tungsten(110)/Al-terminated 211 MAX-type Ti2AlC(0001) interface by r2SCAN+rVV10 -> work of separation 4.80 J/m², work of adhesion (at most twice the metal's surface energy) 4.80 J/m², contact angle 76.9 degrees, spacing 2.13 Å
cubic lanthanum aluminate (100) with a tin monoxide (001) overlayer by r2SCAN+rVV10 -> work of separation 0.692 J/m², shortest distance across 2.12 Å, interface dipole 1.36 eV